Computed values

## interstitial C near the interface of nitrided SiO2 on the polar faces of 4H-SiC, 5.6 Å into the amorphous SiO2 from interface 2, the C face, (000-1), of 4H-SiC against nitrided SiO2, bonded to 2 O + 1 Si at charge +2, bonded to 1 O + 2 Si at charge -2
DFT-HSE06 results
remark: one site in one model; a metastable level; not converged with the cell's size; this method missed its lab check
optical transition level for charge +2 → +1 above E_V of 4H-SiC: 2.85 eV
reorganisation energy released in charge state +1 after vertical charge transition from +2: 1.53 eV
ΔQ (+2/+1): 3.3 amu^½ Å